Computed values

Within SevenNet-l3i5 (machine-learned potential), La3CoSn (Pm-3m) is found to have a lowest optical phonon at the zone centre (negative if imaginary) of 37.69 cm⁻¹.
In5NP4 (R3m, no. 160) was studied in GFN1-xTB (tight binding), where its lowest optical phonon at the zone centre (negative if imaginary) equals 31.55 cm⁻¹.